| Formula | Space group | Functional | ΔE_f [eV per atom] |
|---|---|---|---|
| Li3NbO4 | I-42m | r²SCAN+rVV10 | -2.60 |